Formula	Symmetry	System	Theory	Remark	Result	measured
MoNb3W4	P4/mmm	-	PET-OMat-S (machine-learned potential)	-	lowest optical phonon at the zone centre (negative if imaginary) 59.48 cm⁻¹	-
VTi2NbO8	Cmm2	-	PET-OMat-S (machine-learned potential)	-	lowest optical phonon at the zone centre (negative if imaginary) -27.96 cm⁻¹	-
dolomite (C2CaMgO6)	-	ε_[11-20] = +0.8%, uniaxial	PBEsol	-	lowest optical phonon at the zone centre (negative if imaginary) 148.1 cm⁻¹; mean electronic relative permittivity 2.819; long-wavelength refractive index (mean over directions) 1.679	unstrained C2CaMgO6 (dolomite, R-3): refractive index = 1.626 (single crystal, at 589 nm, mean of the principal indices)
MoZr8	I4/mmm	-	r2SCAN	-	lowest optical phonon at the zone centre (negative if imaginary) -54.97 cm⁻¹	-
Pt3Se2	R32	-	HSEsol	-	lowest optical phonon at the zone centre (negative if imaginary) 103.9 cm⁻¹	-
CaIn8Y3	R3m	-	PET-OMAD-S (machine-learned potential)	-	lowest optical phonon at the zone centre (negative if imaginary) 12.83 cm⁻¹	-
MgNi5	Cmmm	-	PBEsol	-	lowest optical phonon at the zone centre (negative if imaginary) 165.6 cm⁻¹	-
BiInMgSn	P4mm	-	PBEsol	-	lowest optical phonon at the zone centre (negative if imaginary) 18.52 cm⁻¹	-
Au2In2Ni	P-3m1	-	PET-OMat-S (machine-learned potential)	-	lowest optical phonon at the zone centre (negative if imaginary) 43.72 cm⁻¹	-
NiTi7	I4/mmm	-	MEAM (force field)	doubtful: it relaxed to a cell whose proportions differ from the given one's by over 8%	lowest optical phonon at the zone centre (negative if imaginary) 34.87 cm⁻¹	-
α-Ta2C	P-3m1	-	PBEsol	-	lowest optical phonon at the zone centre (negative if imaginary) 129.1 cm⁻¹	-
Ag2Li7	P-31m	-	PBEsol	-	lowest optical phonon at the zone centre (negative if imaginary) 81.66 cm⁻¹	-
CSe2	P42/mnm	at p = 2 GPa	LDA	-	lowest optical phonon at the zone centre (negative if imaginary) 46.57 cm⁻¹	-
FeMn2Si	I4/mmm	-	LDA	-	lowest optical phonon at the zone centre (negative if imaginary) 171.7 cm⁻¹	-
Na4O5U	I4/m	ε_[001] = +1.5%, uniaxial	r2SCAN	-	lowest optical phonon at the zone centre (negative if imaginary) 124.5 cm⁻¹; mean electronic relative permittivity 3.309; long-wavelength refractive index (mean over directions) 1.819; birefringence (extraordinary less ordinary index) 0.091	-
rorisite (CaClF)	-	(001) in-plane biaxial strain of +2.4%, no out-of-plane cell relaxation	r2SCAN	-	lowest optical phonon at the zone centre (negative if imaginary) 120.0 cm⁻¹	-
Co2Mg3Y2	C2/m	-	MACE-MPA-0 (machine-learned potential)	-	lowest optical phonon at the zone centre (negative if imaginary) 109.4 cm⁻¹	-
Ti6NiAl	Pm-3	-	PBEsol	-	lowest optical phonon at the zone centre (negative if imaginary) 131.8 cm⁻¹	-
Y3FeIn5	P-62m	-	MACE-MPA-0 (machine-learned potential)	not the ground state	lowest optical phonon at the zone centre (negative if imaginary) 67.27 cm⁻¹	-
AgCuS	Cmcm	-1% biaxial strain parallel to (001)	PBEsol+D3	doubtful: it relaxed to a cell whose proportions differ from the given one's by over 8%	lowest optical phonon at the zone centre (negative if imaginary) 45.68 cm⁻¹	-
CrIr6Ti	P-6m2	-	SevenNet-0 (machine-learned potential)	-	lowest optical phonon at the zone centre (negative if imaginary) 47.05 cm⁻¹	-
BaMg2O7Si2	C2/c	+4.5% biaxial strain parallel to (001)	rigid-ion Morse (force field)	-	lowest optical phonon at the zone centre (negative if imaginary) 32.87 cm⁻¹	-
BaYCu2Sn2	P-3m1	-	PET-MAD-S 1.6 (machine-learned potential)	-	lowest optical phonon at the zone centre (negative if imaginary) 54.06 cm⁻¹	-
VPt5Ag2	I4/mmm	-	PET-OMat-S (machine-learned potential)	-	lowest optical phonon at the zone centre (negative if imaginary) 77.59 cm⁻¹	-